Computed values

formula & case & functional & remark & log10 of the net rate per site in s⁻¹ at 250 °C, ignoring competing reactions & log10 of the net rate per site in s⁻¹ at 400 °C, ignoring competing reactions & log10 of the net rate per site in s⁻¹ at 550 °C, ignoring competing reactions \\
\hline
a-SiO$_{2}$ with an OH site density of 4.1 sites/nm² & reaction O-[C4H12NSi]* + MoCl5 → O-MoCl4* + [C4H12NSi]Cl at a full inhibitor layer of bis(dimethylamino)dimethylsilane (bound by SiMe2(NMe2)2 + H* → SiC4H12N* + C2H7N; 2.1 per nm²), 1.45 nm² supercell, gas pressure 10 Pa & transition-state theory on HSE06-D3(BJ)//r2SCAN+rVV10 & not checked against measurements; its electronic state is in doubt; one patch of a glass that a learned potential made; the slab has a lower form; with estimated vibrations & -18.2 & -14.4 & -12.0 \\